Crystal & Space group & Method & Result \\
\hline
SrAg2GeSi & I4mm & DFT (r2SCAN) & elastic constant (C11) 130 GPa; elastic constant (C12) 29.9 GPa; elastic constant (C13) 53.6 GPa; elastic constant (C33) 129 GPa; elastic constant (C44) 47.6 GPa; elastic constant (C66) 32.2 GPa \\
monoclinic Cs$_4$ZnO$_3$ & P2$_1$/c, No. 14 & r2SCAN+rVV10 & elastic constant (C11) 42.1 GPa; elastic constant (C12) 19.1 GPa; elastic constant (C13) 25.5 GPa; elastic constant (C22) 37.6 GPa; elastic constant (C23) 22.9 GPa; elastic constant (C33) 50.2 GPa \\
triclinic C$_9$H$_{19}$NO$_7$ & P1, No. 1 & r2SCAN+rVV10 & elastic constant (C45) -0.6 GPa; elastic constant (C46) -2.1 GPa; elastic constant (C56) 0.0 GPa \\
tetragonal CaAgSe$_2$ & P4/mmm, No. 123 & DFT (r2SCAN) & elastic constant (C11) 98.5 GPa; elastic constant (C12) 52.5 GPa; elastic constant (C13) 25.7 GPa; elastic constant (C33) 127 GPa; elastic constant (C44) 14.1 GPa; elastic constant (C66) 47.1 GPa \\
orthorhombic MgNiPtO$_4$ & Imma, No. 74 & r2SCAN+U & elastic constant (C11) 232 GPa; elastic constant (C12) 105 GPa; elastic constant (C13) 135 GPa; elastic constant (C22) 319 GPa; elastic constant (C23) 142 GPa; elastic constant (C33) 212 GPa \\
Ti2Cu2Zn & Cmmm & DFT (r2SCAN) & elastic constant (C44) 20.1 GPa; elastic constant (C55) 64.8 GPa; elastic constant (C66) 89.9 GPa \\
hexagonal Ti$_4$C$_3$S & P6$_3$/mmc, No. 194 & DFT (r2SCAN) & elastic constant (C11) 437 GPa; elastic constant (C12) 100 GPa; elastic constant (C13) 118 GPa; elastic constant (C33) 423 GPa; elastic constant (C44) 172 GPa \\
orthorhombic PtSe$_2$ & Cmcm, No. 63 & DFT (r2SCAN) & elastic constant (C44) 16.3 GPa; elastic constant (C55) 33.0 GPa; elastic constant (C66) 70.0 GPa \\